- thermal ALD of Ir on Ir(111) from Ir(C2H4)2(acac), then Si2H6, doses: 10 Pa for 2 s then 100 Pa for 10 s, with 5 s purges, acac: acetylacetonate: a mean-field microkinetic model on rev-vdW-DF2 (worse than guessing on published processes) (remark: this model missed its lab check; the model has no sink for the precursor's carbon, so any that stays limits growth; unlimited, CVD-like growth from an endless supply of gas, with solid SiC favoured) net GPC (Ir, 400 °C) 0.45 atoms/nm²